DFT results

Calculations on Ta2O5 (100)/Si2N2O (100) with r2SCAN+rVV10 yield an interface separation energy of 2.67 J/m2 and an interface dipole Δ of -0.06 eV.
With r2SCAN with HSE06 band edges, we obtain for a Mn dopant on a Cu site (Mn_Cu) in CuCdGaS3 [Cm, No. 8] (at the allowed chemical potentials that minimize its formation energy) (remark: further charges may be stable) a formation energy (E_F = E_g/2) of 0.11 eV.
With r2SCAN, we obtain for ZnV2Se4 [I41/amd, No. 141] a universal elastic anisotropy index of 0.19.
Calculations on PtAu3Bi6 [P21/c, No. 14] with r2SCAN+rVV10 yield an electric field gradient V_zz at Pt of -7.42 ×10²¹ V/m² and a η_Q(Pt) of 0.72.
Calculations on Cs2AuI6Br [I4/mmm, No. 139] with r2SCAN+rVV10 yield a magnitude of C_Q(Au) of 152 MHz and a highest zero-field quadrupole resonance frequency of the Au nuclei of 75.9 MHz.
Calculations on a Cu interstitial defect (Cu_i) in WO3 (tungstic oxide) [Pbcn, No. 60] with r2SCAN with HSE06 band edges (remark: further charges may be stable) yield an E_c − ε(+2/+1) of 0.48 eV.
Calculations on La4OsPtBr2 [P2/m, No. 10] with r2SCAN+rVV10 yield an electric field gradient V_zz at Os of -16.2 ×10²¹ V/m², a η_Q(Os) of 0.51, a magnitude of C_Q(Os) of 336 MHz and a highest zero-field quadrupole resonance frequency of the Os nuclei of 175 MHz.
Calculations on CsYb3Se4 [P63/mmc, No. 194] with r2SCAN+rVV10 yield an average net Bader charge per Cs atom of 0.77 e, an average net Bader charge per Yb atom of 1.62 e and an average net Bader charge per Se atom of -1.40 e.
With r2SCAN, we obtain for the 193Ir Mössbauer spectrum of RhIr [C2/m, No. 12] an Ir quadrupole splitting of 0.30 mm/s, an electric field gradient V_zz at Ir of 1.85 ×10²¹ V/m² and a η_Q(Ir) of 0.58.
Calculations on CrNi8Ir2 [C2/m, No. 12] with r2SCAN with spin–orbit coupling yield a local orbital moment on Cr with [0.82 0 1] as the spin quantisation axis of 0.017 μ_B, a local orbital moment on Ir with [0.82 0 1] as the spin quantisation axis of 0.076 μ_B, a μ_orb of Cr (spins ∥ b) of 0.010 μ_B and a μ_orb of Ir (spins ∥ b) of 0.068 μ_B.
Calculations on Cu3AuS2 [R-3m, No. 166] with r2SCAN yield a magnitude of C_Q(Au) of 660 MHz and a highest zero-field quadrupole resonance frequency of the Au nuclei of 330 MHz.
With r2SCAN+rVV10, we obtain for Pm-3m CsHgF3(100) on Ia-3 In2O3(100) an interface separation energy of 1.49 J/m2 and an interface dipole Δ of -0.95 eV.
With r2SCAN, we obtain for YOsB4 [Pbam, No. 55] an electric field gradient V_zz at Os of 7.08 ×10²¹ V/m², a η_Q(Os) of 0.52, a magnitude of C_Q(Os) of 147 MHz and a highest zero-field quadrupole resonance frequency of the Os nuclei of 76.9 MHz.
With r2SCAN, we obtain for α-magnesium arsenide (300 K) a lattice thermal conductivity κ_L for 100 nm grains of 2.8 W/(m K).
With r2SCAN with spin–orbit coupling, we obtain for K2VF5·H2O [C2/c] a local orbital moment on V with [1 0 −0.78] as the spin quantisation axis of -0.041 μ_B and a local orbital moment on V with [0.58 0 1] as the spin quantisation axis of -0.038 μ_B.
With r2SCAN, we obtain for the 193Ir Mössbauer spectrum of La2CuIrO6 [C2/m, No. 12] an Ir quadrupole splitting of -4.11 mm/s, an electric field gradient V_zz at Ir of -26.5 ×10²¹ V/m² and a η_Q(Ir) of 0.15.
Calculations on Ti2Co2Pt [Cmcm, No. 63] with r2SCAN with spin–orbit coupling yield a magnetic anisotropy constant K of 0.091 MJ/m³ and a magnetic anisotropy ΔE of 0.019 meV per magnetic atom.
Calculations on Fd-3m Ge(100) on P-4m2 Si3Ge(110) [diamond structure (100)], fit 2 with r2SCAN+rVV10 with dielectric-dependent hybrid r2SCAN band edges (remark: not checked against measurements) yield a valence band discontinuity ΔE_v (positive if higher in Ge) of 0.53 eV and a conduction band discontinuity ΔE_c (positive if higher in Ge) of 0.34 eV.
With r2SCAN, we obtain for La8IrGe2 [C2/m, No. 12] an electric field gradient V_zz at Ir of 10.5 ×10²¹ V/m², a η_Q(Ir) of 0.96, a magnitude of C_Q(Ir) of 207 MHz and a highest zero-field quadrupole resonance frequency of the Ir nuclei of 118 MHz.
Calculations on the 193Ir Mössbauer spectrum of IrCuSn4 [I4/mcm, No. 140] with r2SCAN yield an Ir quadrupole splitting of 0.12 mm/s, an electric field gradient V_zz at Ir of 0.77 ×10²¹ V/m² and a η_Q(Ir) of 0.00.
With r2SCAN+rVV10, we obtain for MnAuTe2 [P21/m, No. 11] a magnitude of C_Q(Au) of 450 MHz and a highest zero-field quadrupole resonance frequency of the Au nuclei of 226 MHz.
With r2SCAN with HSE06 band edges, we obtain for a Co dopant on an In site (Co_In) in ordered In1.5Al0.5O3 [R-3, No. 148] (at the allowed chemical potentials that minimize its formation energy) (remark: further charges may be stable) a ΔE_f(q = +4) with the Fermi energy at the VBM of 0.11 eV and a ΔE_f(q = +3) with the Fermi energy at the VBM of -0.14 eV.
With r2SCAN+rVV10 with HSE06 band edges, we obtain for the CuScO2 (11-22)/FeSe2 (101) interface a valence band discontinuity ΔE_v (positive if higher in CuScO2) of -0.20 eV and a conduction band discontinuity ΔE_c (positive if higher in CuScO2) of 1.90 eV.
Calculations on the 197Au Mössbauer spectrum of BaPtAuSb2 [P21/m, No. 11] with r2SCAN+rVV10 yield an Au quadrupole splitting of -0.63 mm/s, an electric field gradient V_zz at Au of -5.50 ×10²¹ V/m² and a η_Q(Au) of 0.74.
With r2SCAN with HSE06 band edges, we obtain for a H interstitial defect (H_i) in ordered Ba0.8Sr0.2O [I4/m, No. 87] (at the allowed chemical potentials that minimize its formation energy) a formation energy (E_F = E_g/2) of 0.40 eV.
Calculations on the 193Ir Mössbauer spectrum of Ca8IrGa2 [C2/m] with r2SCAN yield an Ir quadrupole splitting of 1.08 mm/s, an electric field gradient V_zz at Ir of 6.94 ×10²¹ V/m² and a η_Q(Ir) of 0.17.
With r2SCAN, we obtain for La4SiSb2 [I-42d, No. 122] a paramagnetic Curie–Weiss temperature of 84 K.
With r2SCAN with spin–orbit coupling, we obtain for MnRhP [Pnma, No. 62] a μ_orb of Mn (spins ∥ b) of 0.014 μ_B, an orbital moment of Mn for a-axis magnetisation of 0.018 μ_B and an orbital moment of Rh for a-axis magnetisation of 0.011 μ_B.
Calculations on MnCoAl2 [P4/mmm, No. 123] with r2SCAN with spin–orbit coupling yield a μ_orb of Mn (spins ∥ c) of 0.021 μ_B and an orbital moment of Mn for a-axis magnetisation of 0.014 μ_B.
With r2SCAN with spin–orbit coupling, we obtain for Mg2VSbO6 [R3, No. 146] a magnetic anisotropy constant K of -0.16 MJ/m³ and a magnetic anisotropy ΔE of -0.11 meV per magnetic atom.
With r2SCAN with spin–orbit coupling, we obtain for CaCo4Ga8 [I4/mmm, No. 139] a magnetic anisotropy constant K of 0.22 MJ/m³ and a magnetic anisotropy ΔE of 0.063 meV per magnetic atom.
With r2SCAN+rVV10, we obtain for LiCeI4 [P2/m, No. 10] a computed E_gap of 1.03 eV.